{"compound": "trigonal InTiO₃ (indium titanium oxide)", "space_group": "P-31m, no. 162", "method": "r²SCAN with independent particles and G0W0's gap, at 315 nm", "birefringence at 315 nm (if below the direct band gap)": 0.204, "refractive index n at 315 nm (below the direct band gap)": 2.41}